Computed values

Compound  Space group  System  Functional  Result  lab value
Mo<sub>2</sub>N (dimolybdenum nitride)  I4<sub>1</sub>/amd  -  GGA-PBEsol  computed band gap 0.00 eV  Mo2N (phase not stated): band gap = 0 eV (a metal, no gap)
Ag<sub>4</sub>Ca<sub>3</sub>In<sub>2</sub>  C2/m  +2.4% uniaxial strain along [100]  r²SCAN  longest distance from Ca to its first shell of neighbours 3.865 Å; mean transverse strain -0.826 %  -